{"formula": "OH-terminated amorphous HfO2 (6.7 OH nm⁻²)", "case": "reaction Hf(NMe2)4 → HfC8H24N4(H)* (in which the surface's O-H bond parts, with what it took from the surface in brackets; Hf(NMe2)4 = tetrakis(dimethylamido)hafnium) at a full inhibitor layer of trimethoxy(propyl)silane (bound by Si(nPr)(OMe)3 + H* → SiC5H13O2* + CH4O; 2.5 per nm²), less one molecule per cell,, at a gas pressure of 10 Pa, in a 1.19 nm² simulation cell", "xc": "transition-state theory on HSE06-D3(BJ)//r²SCAN+rVV10", "remark": "not checked against measurements; one patch of a glass that a learned potential made; with estimated vibrations", "log10 of the surface reaction rate constant relative to the adsorbed state, k in s⁻¹, T = 250 °C": 4.7}
{"formula": "rutile-type TiO2–SiO2 superlattice with (110) interfaces", "case": "1 and 1 cation planes in turn, stress-free, space group Pmm2, the ideal rutile cell's axes a ≤ b, single domain at 0 K and fixed strain", "xc": "DFT-PBEsol", "remark": "the same calculation in r2SCAN+rVV10 missed its lab check; the cell is polar, so this may be a frozen ferroelectric's response; undoped rutile TiO2 comes out much too soft", "out-of-plane ε_r between E = ±1 MV/cm": 26.2, "field-induced out-of-plane polarization at 1 MV/cm [μC/cm2]": 2.23, "W_st (1 MV/cm, E ⊥ layers) [J/cm³]": 1.12}